Computed values

a-Hf0.77Si0.23O1.24N0.507
functional: DFT-r2SCAN
remark: a learned potential made the glass
static dielectric constant: 18.208

amorphous 31.8Al2O3·19.7P2O5·34.8SiO2·13.6TiO2
functional: DFT-r2SCAN
remark: a learned potential made the glass
static dielectric constant: 5.278

non-crystalline Si₂₂.₇B₁₅.₈O₄₆.₁N₁₅.₄
functional: DFT-r2SCAN
remark: a learned potential made the glass
static dielectric constant: 4.458

amorphous Hf50Zr28La22 oxide
functional: DFT-r2SCAN
remark: a learned potential made the glass
static dielectric constant: 20.189

amorphous In32Zn30Ga22Ge16 oxide
functional: DFT-r2SCAN
remark: a learned potential made the glass
static dielectric constant: 14.809

a-Si0.84Al0.16O0.557N0.909
functional: DFT-r2SCAN
remark: a learned potential made the glass
static dielectric constant: 7.280

amorphous 35.6Y2O3·48.5HfO2·15.9Sc2O3
functional: DFT-r2SCAN
remark: a learned potential made the glass
static dielectric constant: 18.735

amorphous 57.9Ta2O5·17.5Nb2O5·12.3SiO2·12.3ZrO2
functional: DFT-r2SCAN
remark: a learned potential made the glass
static dielectric constant: 17.261

a-Al0.71Si0.29O1.258N0.258
functional: DFT-r2SCAN
remark: a learned potential made the glass
static dielectric constant: 7.898

amorphous Zr48Ta25Si16Y11 oxide
functional: DFT-r2SCAN
remark: a learned potential made the glass
static dielectric constant: 18.062

a-Al0.44Si0.26B0.18Mg0.12O1.389N0.121
functional: DFT-r2SCAN
remark: a learned potential made the glass
static dielectric constant: 6.937

amorphous Zn62Ga17Si12In9 oxide
functional: DFT-r2SCAN
remark: a learned potential made the glass
static dielectric constant: 11.989

amorphous Al52B48 oxynitride with 49% N
functional: DFT-r2SCAN
remark: a learned potential made the glass
static dielectric constant: 7.571

amorphous Ge57Ba43 oxide
functional: DFT-r2SCAN
remark: a learned potential made the glass
static dielectric constant: 11.386

amorphous Si51Al49 oxide
functional: DFT-r2SCAN
remark: a learned potential made the glass
static dielectric constant: 5.738

a-(Al2O3)0.9(Sc2O3)0.1
functional: DFT-r2SCAN
remark: a learned potential made the glass
static dielectric constant: 9.500

amorphous 54.5SnO2·21.2Al2O3·24.2ZnO
functional: DFT-r2SCAN
remark: a learned potential made the glass
static dielectric constant: 12.684

amorphous 74ZnO·19SnO2·7GeO2
functional: DFT-r2SCAN
remark: a learned potential made the glass
static dielectric constant: 12.767

a-(SnO2)0.75(ZnO)0.25
functional: DFT-r2SCAN
remark: a learned potential made the glass
static dielectric constant: 15.615

amorphous Si80B20 oxynitride with 69% N
functional: DFT-r2SCAN
remark: a learned potential made the glass
static dielectric constant: 6.933

amorphous Zr35Ta28Nb27Ge10 oxide
functional: DFT-r2SCAN
remark: a learned potential made the glass
static dielectric constant: 18.570

a-Al0.6La0.4O0.689N0.541
functional: DFT-r2SCAN
remark: a learned potential made the glass
static dielectric constant: 18.068

amorphous 53.2Al2O3·27Na2O·19.8TiO2
functional: DFT-r2SCAN
remark: a learned potential made the glass
static dielectric constant: 7.991

amorphous 71.8ZrO2·21.8La2O3·6.4Y2O3
functional: DFT-r2SCAN
remark: a learned potential made the glass
static dielectric constant: 22.499